When Fm-3m LaS(100) on F-43m ZnSe(110) is calculated with r2SCAN+rVV10 with HSE06 band edges (remark: this method failed a lab check: a barrier's change between two metals on one substrate), the Schottky barrier height for electrons is 0.695 eV and the Schottky barrier height for holes is 1.65 eV.
We ran r2SCAN+rVV10 with HSE06 band edges on the FePd(100) (P4/mmm)/LaAlO₃(10-14) (R-3c) contact (remark: this method failed a lab check: a barrier's change between two metals on one substrate) and found that its Schottky barrier height for electrons is 1.51 eV and its Schottky barrier height for holes is 3.74 eV.